Task: estimate the r2SCAN meta-GGA result for Sr2LuWO6 (C2/m) (remark: without LO-TO splitting).
Answer: maximum zone-center phonon frequency (no LO-TO splitting) 811 cm-1

Task: estimate the DFT (PBEsol) result for FrBiBr6 (R-3) ((11-20)-plane biaxial strain: +1.5%).
Answer: volume per atom 35.9 Å3/atom

Q: What does r2SCAN meta-GGA give for K2AcSbTe4 (P2/m)?
A: The hole effective mass (harmonic mean over directions) is 0.674 m0.

Q: What does HSE06 hybrid DFT give for Sn3GeO8 (P-4m2) (at 2.5 GPa) (remark: without LO-TO splitting)?
A: The maximum zone-center phonon frequency (no LO-TO splitting) is 814 cm-1.